Computed values

Within RPBE, Si at the Σ5 (001) twist grain boundary in fcc Cu (one solute atom per 0.64 nm²) (remark: the same calculation in r2SCAN missed its lab check) is found to have a segregation energy from a substitutional site in bulk Cu (negative if bound) (most stable site) of -0.14 eV.